First-principles data

PBEsol predicts that Y2AsBr3 (space group P4/mmm) has a theoretical E_g of 0.0 eV. PBE predicts that a (110) slab of manganese cadmium silicide (Mn2CdSi) (space group P4/mmm) (7.7 Å film) has a theoretical E_g of 0.0 eV.